DFT results

hybrid DFT (HSE06) predicts that tetragonal MoO<sub>6</sub>TiV (100) (space group P4<sub>2</sub>nm, tetragonal) (4.7 Å film) (remark: doubtful: this k-mesh is coarse for a metal) has a work function of 5.03 eV.

r2SCAN+rVV10 predicts that the neutral Ge<sub>Sc</sub> defect (8-fold site) in orthorhombic Ge<sub>4</sub>Sc<sub>3</sub> (space group Cmcm, orthorhombic) (42-atom cell, Sc-rich) has a formation energy of 5.24 eV.

EV93 gives monoclinic Lu<sub>2</sub>O<sub>7</sub>Zr<sub>2</sub> (010) (space group C2/m, monoclinic) (9.2 Å film) an ionization energy of 5.52 eV.

hybrid DFT (HSE06) predicts that Cl substituting for O in Ra2FeTaO6 (space group Fm-3m) (1 in 24) (remark: not the ground state; doubtful: the run may have ended in a false, metastable or unconverged electronic or spin state) has a calculated largest gap near E<sub>F</sub> of 2.369 eV, a calculated electronic gap between occupied and empty levels of 0.000 eV and a max. atomic spin moment m<sub>s</sub> of 4.112 μB.

PBEsol+DMFT predicts that the neutral v<sub>Fe</sub> defect in cubic Co<sub>7</sub>Fe (space group Fm-3m, cubic) (32-atom cell) has a largest long-lived d-shell local moment in the paramagnetic state of 2.108 μB and a max. instantaneous d moment of 2.539 μB.

PBEsol+DMFT predicts that triclinic ClI<sub>7</sub>Mo<sub>2</sub>O<sub>2</sub> (space group P1, triclinic) has a largest long-lived d-shell local moment in the paramagnetic state of 0.215 μB, a max. instantaneous d moment of 1.750 μB and a quasiparticle mass enhancement 1/Z of 1.094.

DFT (PBEsol) gives the (100) surface of CsNa2CuS2 (space group I4/mmm) (4.9 Å film) an average nearest-neighbor distance ⟨d<sub>NN</sub>⟩ of 2.479 Å, a film thickness t from the outermost nuclear positions of 2.570 Å and a min. internuclear distance of 2.098 Å.

DFT (LDA) gives the (010) surface of Zr2ZnAl (space group Amm2) (6.7 Å film) (remark: doubtful: it includes the strain energy of another functional's geometry) a surface formation energy of 1.84 J m-2.

r2SCAN+SOC predicts that rhombohedral AgAu<sub>2</sub>Zn<sub>4</sub> (10-11) (space group R-3m, rhombohedral) (7.4 Å film) (remark: doubtful: it includes the strain energy of another functional's geometry) has a surface formation energy of 1.06 J m-2.

r2SCAN-L gives the neutral Pt<sub>Co</sub> defect in rhombohedral AlCoPtTi (space group R3m, rhombohedral) (32-atom cell, from the pure elements) (remark: doubtful: it includes the strain energy of another functional's geometry) a formation energy of -0.02 eV.

r2SCAN+rVV10 predicts that Co substituting for Ir in YIrZn (space group Cmcm) (1 in 12) has a ΔE<sub>sub</sub> of 1.71 eV.

OFR2 gives rhombohedral CP<sub>3</sub>Se<sub>3</sub>Y<sub>8</sub> (space group R-3m, rhombohedral) a N(E) within ~0.4 eV of E<sub>F</sub> of 0.482 states/eV per atom.

WC gives the (110) surface of pyrite-type PbO2 (space group Pa-3) (3.8 Å film) a calculated band gap E<sub>g</sub> of 0.84 eV. Experiment gives bulk PbO2 (β, P42/mnm) an optical gap of 1.7 eV.

DFT (LDA) gives a sheet of MoO2Cl2 (space group Pmc21) (2 layers) an ionization energy of 8.16 eV.

r2SCAN+SOC predicts that tetragonal Al<sub>2</sub>Rh<sub>3</sub>W (110) (space group P4/mmm, tetragonal) (12.1 Å film) has a work function of 4.73 eV.

r2SCAN+rVV10 gives NiCu (space group R-3m) a N(E) within ~0.2 eV of E<sub>F</sub> of 0.915 states/eV per atom, an average electron speed at the Fermi level of 3.271 10⁵ m/s, a DOS spin polarization near E<sub>F</sub> of -66.57 % and a max. atomic spin moment m<sub>s</sub> of 0.691 μB.